Ga<sub>2</sub>AgSc<sub>2</sub> (C2/m) | r²SCAN+rVV10 | electronic density of states near the Fermi level (within about 0.4 eV) 0.576 states/eV per atom
ZnFeTi<sub>4</sub> (P4/mmm) | optB86b-vdW | electronic density of states near the Fermi level (within about 0.4 eV) 0.856 states/eV per atom
ZnNb<sub>3</sub> (Pm-3n), Ga<sub>Zn</sub> defect, site fraction 1/8 | DFT-r2SCAN | energy of substitution -0.89 eV
CdPb<sub>5</sub>S<sub>6</sub> (P-3m1) | DFT-PBEsol | theoretical largest eigenvalue gap in the neighborhood of the Fermi level 0.337 eV | theoretical energy of the lowest unoccupied state relative to the highest occupied state 0.337 eV
SnGe<sub>11</sub> (Pm), Sb<sub>Ge</sub> defect (site 1 of 11), site fraction 1/44 | DFT-r2SCAN | a-axis lattice constant 7.096 Å | length of lattice vector b 4.092 Å | unit-cell edge length c 10.02 Å | average distance from the impurity site to the 4 nearest atoms 2.668 Å | change in average atomic volume 1.706 %
Ti<sub>2</sub>Hf<sub>2</sub>CN<sub>3</sub> (P4/mmm), O<sub>C</sub> defect, site fraction 1/4 | SCAN | electronic density of states near the Fermi level (within about 0.4 eV) 0.363 states/eV per atom
Ta<sub>2</sub>ZnO<sub>6</sub>(001) (P4<sub>2</sub>/mnm), slab thickness = 18.3 Å | OFR2 | theoretical band gap E<sub>g</sub> 2.53 eV; vs measured: bulk Ta2ZnO6 (Pbcn): band gap 4.36 eV
arsenopyrite-type IrN<sub>2</sub> | DFT-PBEsol | E<sub>form</sub> 0.21 eV atom⁻¹
Zn<sub>5</sub>SSe<sub>2</sub>Te<sub>2</sub>(010) (Cm), slab thickness = 6.1 Å | PET-OMat-S (machine-learned potential) | E<sub>surf</sub> 0.28 J/m2
AgC<sub>2</sub>N<sub>3</sub> (Pnma), Mg<sub>Ag</sub> defect, site fraction 1/8 | r²SCAN+rVV10 (remark: doubtful: it relaxed to a cell whose proportions differ from the given one's by over 8%) | total spin moment m<sub>s</sub> of the cell 1 μ_B | maximum local spin moment 0.056 μ_B
SrMgPt2Sn (I-4m2) | r²SCAN+D3(BJ)+SOC | mean atomic volume 21.8 Å³/atom
Tl<sub>2</sub>KCsSe<sub>4</sub> (I422) | DFT-HSE06 | Debye temperature derived from elastic moduli 134.3 K
In<sub>3</sub>Te<sub>2</sub>, thin (11-20)-oriented layer, approximately 9 Å thick | vdW-DF3-opt2 | vacuum work function 4.48 eV
PtTi<sub>2</sub> (I4/mmm), Ag<sub>Pt</sub> defect, site fraction 1/9 | DFT-r2SCAN | a-axis lattice constant 3.143 Å | unit-cell edge length c 9.695 Å | average distance from the impurity site to the 8 nearest atoms 2.750 Å | change in average atomic volume 0.653 %
InGa2As3 (P-4m2), neutral Ga-on-As antisite (site 2 of 3), 24-atom cell, from the pure elements | PET-OMat-S (machine-learned potential) | E<sub>form</sub> 1.58 eV
A15 Nb3Al (Pm-3n), Rh substituting for Nb, 1 in 24 | DFT-PBEsol | energy of substitution -1.27 eV
Ni<sub>7</sub>Pd<sub>5</sub> (C2/m) | MEAM (force field) | bulk modulus 187 GPa
ordered GaAs<sub>0.75</sub>Sb<sub>0.25</sub> (Pmm2), V<sub>As</sub><sup>0</sup> defect (site 1 of 2), 32-atom supercell | DFT-HSE06 | theoretical largest eigenvalue gap in the neighborhood of the Fermi level 0.509 eV | theoretical energy of the lowest unoccupied state relative to the highest occupied state 0.000 eV; vs measured: GaAs0.75Sb0.25 (alloy, F-43m): band gap 1.08 eV (film, 300 K, photoemission)
Ta<sub>2</sub>ZrC<sub>3</sub> (I4/mmm) | DFT (LDA) (remark: doubtful: it includes the strain energy of another functional's geometry) | E<sub>form</sub> -0.77 eV atom⁻¹
NpN (Fm-3m), (001) surface, 9.6 Å film | HISS (remark: doubtful: the cells may be in different spin or electronic states, so their differences needn't come from the stated change) | maximum local spin moment 3.146 μ_B
cubic double perovskite InKCs<sub>2</sub>Cl<sub>6</sub> | DFT-HSE06 | a-axis lattice constant 11.06 Å | density ρ 3.102 g/cm³ | average distance from each atom to its closest neighbor 2.850 Å | shortest interatomic distance 2.522 Å
Zr<sub>2</sub>N<sub>2</sub>Te (P6<sub>3</sub>/mmc) | DFT-PBEsol | stiffness matrix element C33 212.3 GPa | stiffness matrix element C44 78.07 GPa | ν<sub>VRH</sub> 0.301 | polycrystalline longitudinal sound velocity 5.770 km s⁻¹ | transverse elastic wave velocity in the polycrystal 3.080 km s⁻¹ | Debye temperature derived from elastic moduli 403.9 K
AsTe<sub>2</sub>(10-11) (P-3m1), slab thickness = 15.0 Å | DFT-HSE06 | vacuum work function 4.67 eV
Ag<sub>2</sub>CaTeSe<sub>4</sub> (Imma) | DFT-PBEsol | electronic density of states near the Fermi level (within about 0.4 eV) 0.442 states/eV per atom | VRH shear modulus G 19.41 GPa | Young's modulus E in the Hill approximation 53.00 GPa | ν<sub>VRH</sub> 0.365 | polycrystalline longitudinal sound velocity 3.791 km s⁻¹ | transverse elastic wave velocity in the polycrystal 1.747 km s⁻¹